r2SCAN with the gap of HSE06, with independent particles gives NaPb$_{2}$LaSnSe$_{5}$ (P1) an extinction coefficient k of the film at 365 nm of 2.15 and a real part of the film's complex refractive index at 365 nm of 3.93.
r2SCAN, with independent particles gives intermetallic Zr$_{6}$ReOs$_{2}$ (I4/mcm) an extinction coefficient k of the film at 365 nm of 2.91 and a real part of the film's complex refractive index at 365 nm of 2.86.
r2SCAN+U with the gap of HSE06, with independent particles gives Rh$_{2}$WO$_{6}$ (rhodium tungsten oxide) (P4$_{2}$/mnm) an extinction coefficient k of the film at 365 nm of 1.77 and a real part of the film's complex refractive index at 365 nm of 3.41.
r2SCAN with the gap of HSE06, with independent particles predicts that SrRu$_{2}$O$_{6}$ (strontium ruthenium oxide) (P$\bar{3}$1m) has an extinction coefficient k of the film at 365 nm of 1.61 and a real part of the film's complex refractive index at 365 nm of 1.77.
r2SCAN, with independent particles gives intermetallic Re$_{8}$CuAl$_{5}$ (P4mm) an extinction coefficient k of the film at 365 nm of 3.14 and a real part of the film's complex refractive index at 365 nm of 4.12.
r2SCAN, with independent particles gives Hf$_{3}$TiNi$_{4}$Ge$_{4}$ (hafnium titanium nickel germanide) (Pm) an extinction coefficient k of the film at 365 nm of 2.26 and a real part of the film's complex refractive index at 365 nm of 2.64.
r2SCAN+rVV10 with the gap of HSE06, with independent particles predicts that Ga$_{2}$Te$_{5}$ (gallium telluride) (I4/m) has an extinction coefficient k of the film at 365 nm of 3.20 and a real part of the film's complex refractive index at 365 nm of 3.16.
r2SCAN with the gap of HSE06, with independent particles predicts that marcasite-type RuTe$_{2}$ (Pnnm) has an extinction coefficient k of the film at 365 nm of 2.66 and a real part of the film's complex refractive index at 365 nm of 4.36.